Formula	Case	Method	Stockholder (Hirshfeld) charge on Cr [e]	Hirshfeld charge on the benzene ligand [e]	Unpaired spin population on chromium from Hirshfeld analysis	Hirshfeld spin population on the benzene ligand
gaseous Cr(C6H6)⁺	sextet, cation of: (benzene)chromium	ωB97X-D3(BJ)	0.55	0.45	4.76	0.24